| Crystal | Case | Functional | Remark | Ligand-uptake reaction energy [eV] |
|---|---|---|---|---|
| FeCl2(10-14) surface | reaction Fe* + NH3(g) → Fe(NH3)* at a top Fe atom (originally bonded to 5 Cl), 1.50 nm² cell | r²SCAN+rVV10 | not checked against measurements | -1.09 |
| α-AlF3(01-12) with one added AlF3 unit | reaction Al(CH3COO)2* + F* + CH3COOH(g) → Al(CH3COO)3* + HF(g) at the added Al atom (originally bonded to 5 F), 1.92 nm² cell | HSE06-D3(BJ)//r²SCAN+rVV10 | not checked against measurements; a state is an ion pair, not a neutral adsorbed molecule; a state may be metastable | 0.13 |
| InF3(01-12) | reaction In* + DME(g) → In(DME)* (DME = 1,2-dimethoxyethane) at a top In atom (originally bonded to 6 F), 1.17 nm² cell | ωB97M-V//r²SCAN+rVV10 | not checked against measurements | -1.39 |
| 3/4-ML F-covered AlN(0001) (ML = one F per top Al) | reaction Al* + F* + Zn(C2H5)2(g) → Al(C2H5)* + ZnF(C2H5)(g) at a top Al atom (originally bonded to 3 N and 3 F), 1.33 nm² cell | ωB97M-V//r²SCAN+rVV10 | not checked against measurements; the polar slab has an unscreened field | 0.53 |
| CoCl2(10-14) with an extra CoCl2 formula unit | reaction Co(acac)* + Cl* + Hacac(g) → Co(acac)2* + HCl(g) at the added Co atom (originally bonded to 4 Cl), 1.49 nm² cell | HSE06-D3(BJ)//r²SCAN+rVV10 | not checked against measurements | 0.12 |
| LaCl3(10-10) surface | reaction La(Me2amd)* + Cl* + H(Me2amd)(g) → La(Me2amd)2* + HCl(g) (Me2amd = N,N'-dimethylacetamidinate) at a top La atom (originally bonded to 8 Cl), 1.96 nm² cell | ωB97M-V//r²SCAN+rVV10 | not checked against measurements | 0.52 |
| MnCl2(10-14) | reaction Mn* + Cl* + H2(g) → MnH* + HCl(g) at a top Mn atom (originally bonded to 5 Cl), 1.58 nm² cell | rev-vdW-DF2//r²SCAN+rVV10 | not checked against measurements | 1.90 |
| amorphous form of HfOF2 | reaction Hf* + F* + Sn(acac)2(g) → Hf(acac)* + SnF(acac)(g) at a top Hf atom (originally bonded to 6 F), 1.39 nm² cell | r²SCAN+rVV10 | not checked against measurements; one site of one small amorphous model | -0.86 |